Simulation summary

PET-OMat-S (machine-learned potential) predicts that Cd4HgSe5 (I-4m2) has a ΔHf of -0.54 eV/atom.

vdW-DF3-opt1 predicts that Bi₂Se₃ (bismuth selenide) (#11) (remark: doubtful: it includes the strain energy of another functional's geometry) has a ΔHf of -0.36 eV/atom. When Bi2Se3 (tetradymite type, R-3m) is measured, the formation enthalpy is -140 kJ/mol (273 K).